According to rev-vdW-DF2, the band of the bend of OH bonded to Si (mixed with the Si-O stretch of OH bonded to Si; the 3rd highest in wavenumber of 4 such; one mode per cell) at the reacting site after the step O-H* + Si(nPr)(OMe)3 → O-Si(nPr)(OMe)2* + MeOH on α-cristobalite SiO$_{2}$(101) with a single-silanol density of 4.9 nm⁻² (A$_{cell}$ = 1.6 nm²) (remark: not checked against measurements; the product may have lower forms) has a surface-normal component of the infrared intensity per cell of 85 km/mol.
According to rev-vdW-DF2, the band of the antisymmetric deformation of CH3 bonded to Ge (2 modes per cell) at the reacting site after the step GeH3CH3(g) → GeH2CH3* + H* (at the two atoms of one dimer (bare Si and bare Si)) on clean Si(001)-2×1 (2.4 nm² cell) (remark: not checked against measurements; the product may have lower forms) has a surface-normal component of the infrared intensity per cell of 4.0 km/mol.
According to GGA-PBEsol, the band of the scissor of NH2 bonded to Ru and Si (one mode per cell) at the reacting site after the step Ru(chd)(CO)3 → Ru(chd)(CO)2* + CO (chd = 1,3-cyclohexadiene) on β-Si3N4(0001) with 6.0 NH2 and 6.0 NH per nm² (1.5 nm² cell) (remark: not checked against measurements; the product may have lower forms) has a surface-normal component of the infrared intensity per cell of 1.5 km/mol.